| Formula | Space group | System | Theory | Result |
|---|---|---|---|---|
| orthorhombic InGaBP3 | Imm2, no. 44 | on the lattice of InGaBAs3 | r2SCAN | mean distance to the nearest neighbour 2.342 Å; mean distance from the P site to its first shell of neighbours 2.370 Å |
| tetragonal SrAg2Se2 | I4/mmm, no. 139 | on the lattice of SrAg2Te2 | HSE06 | mean distance to the nearest neighbour 3.022 Å; mean distance from the Se site to its 4 nearest neighbours 2.886 Å |
| wurtzite GaN | P63mc | +4.5% shear strain between [11-20] and [1-100] | r2SCAN | mean distance to the nearest neighbour 1.938 Å; shortest distance from Ga to its first shell of neighbours 1.938 Å; longest distance from Ga to its first shell of neighbours 1.955 Å |
| trigonal AlBN2 | P3m1, no. 156 | +4.5% shear strain between [11-20] and [1-100] | PBEsol | mean distance to the nearest neighbour 1.626 Å; shortest distance from B to its first shell of neighbours 1.517 Å; longest distance from B to its first shell of neighbours 1.517 Å |
| trigonal BaSm2O3 | P-3m1, no. 164 | on the lattice of BaLa2O3 | PBEsol | mean distance to the nearest neighbour 2.535 Å; mean distance from the Sm site to its 6 nearest neighbours 2.511 Å |
| monoclinic Sn5GeSi3C | Cm, no. 8 | -4.5% biaxial strain in the (001) plane, other dimensions held | r2SCAN | mean distance to the nearest neighbour 2.330 Å; shortest distance from Si to its first shell of neighbours 2.314 Å; longest distance from Si to its first shell of neighbours 2.561 Å |
| orthorhombic LaYGaSn | Amm2, no. 38 | on the lattice of LaYGaAl | r2SCAN | mean distance to the nearest neighbour 2.963 Å; mean distance from the Sn site to its 2 nearest neighbours 2.767 Å |
| W2HfSi2C5 | P3m1 | on the lattice of W2TiSi2C5 | r2SCAN | mean distance to the nearest neighbour 1.934 Å; mean distance from the Hf site to its 4 nearest neighbours 2.091 Å |
| tetragonal AgNiP | P4/nmm, no. 129 | on the lattice of MgNiP | r2SCAN | mean distance to the nearest neighbour 2.341 Å; mean distance from the Ag site to its 9 nearest neighbours 2.794 Å |
| 3R-WS2 | R3m | +3.6% shear strain between [11-20] and [1-100] | HSE06+D3 | mean distance to the nearest neighbour 2.377 Å; shortest distance from S to its first shell of neighbours 2.377 Å; longest distance from S to its first shell of neighbours 2.405 Å |
| triclinic Be2Al2Si2P5N | P1, no. 1 | -3.6% uniaxial strain along [100], other dimensions held | r2SCAN | mean distance to the nearest neighbour 2.016 Å; shortest distance from N to its first shell of neighbours 1.825 Å; longest distance from N to its first shell of neighbours 1.992 Å |
| cubic CoNi7 | Fm-3m, no. 225 | on the lattice of CoIr7 | r2SCAN | mean distance to the nearest neighbour 2.702 Å; mean distance from the Ni site to its 12 nearest neighbours 2.702 Å |
| YAlB | Cmcm | on the lattice of YAlC | r2SCAN | mean distance to the nearest neighbour 2.227 Å; mean distance from the B site to its 2 nearest neighbours 2.076 Å |
| trigonal Pt3Se4Te2 | P3m1, no. 156 | +1.6% uniaxial strain along [11-20], other dimensions held | r2SCAN+D3(BJ) | mean distance to the nearest neighbour 2.574 Å; shortest distance from Se to its first shell of neighbours 2.540 Å; longest distance from Se to its first shell of neighbours 2.583 Å |
| NaAg4Br5 | I4/mmm | on the lattice of NaAg4Cl5 | r2SCAN | mean distance to the nearest neighbour 2.771 Å; mean distance from the Br site to its 6 nearest neighbours 2.778 Å |
| orthorhombic VMoN | Imma, no. 74 | on the lattice of TiMoN | r2SCAN | mean distance to the nearest neighbour 2.032 Å; mean distance from the V site to its 3 nearest neighbours 2.051 Å |
| monoclinic CsAgF5 | C2/m, no. 12 | on the lattice of FrAgF5 | r2SCAN | mean distance to the nearest neighbour 2.131 Å; mean distance from the Cs site to its 14 nearest neighbours 3.336 Å |
| ferroelectric orthorhombic HfO2 | - | +1.2% shear strain between [100] and [010] | r2SCAN | mean distance to the nearest neighbour 2.060 Å; shortest distance from Hf to its first shell of neighbours 2.028 Å; longest distance from Hf to its first shell of neighbours 2.251 Å |
| beta-As2Te3 | R-3m | +1.6% biaxial strain in the (0001) plane, other dimensions held | r2SCAN+D3(BJ) | mean distance to the nearest neighbour 2.876 Å; shortest distance from Te to its first shell of neighbours 2.846 Å; longest distance from Te to its first shell of neighbours 2.995 Å |
| rhombohedral Ge2Sn2S3Se | R3m, no. 160 | +2.25% shear strain between [1-100] and [0001] | PBEsol | mean distance to the nearest neighbour 2.664 Å; shortest distance from Sn to its first shell of neighbours 2.726 Å; longest distance from Sn to its first shell of neighbours 3.123 Å |
| trigonal ordered Mg0.5Cd0.5S | P3m1, no. 156 | -3% uniaxial strain along [1-100], other dimensions held | r2SCAN | mean distance to the nearest neighbour 2.450 Å; shortest distance from Mg to its first shell of neighbours 2.427 Å; longest distance from Mg to its first shell of neighbours 2.443 Å |
| hexagonal delafossite ScCuO2 | - | -3% uniaxial strain along [1-100], other dimensions held | r2SCAN | mean distance to the nearest neighbour 1.880 Å; shortest distance from O to its first shell of neighbours 1.813 Å; longest distance from O to its first shell of neighbours 1.813 Å |
| tetragonal BeOsGe | I4mm, no. 107 | on the lattice of BeOsSi | r2SCAN | mean distance to the nearest neighbour 2.433 Å; mean distance from the Ge site to its 10 nearest neighbours 2.487 Å |
| Cd2Mg2SeTe3 | P3m1 | +3% shear strain between [1-100] and [11-20] | r2SCAN | mean distance to the nearest neighbour 2.744 Å; shortest distance from Se to its first shell of neighbours 2.660 Å; longest distance from Se to its first shell of neighbours 2.697 Å |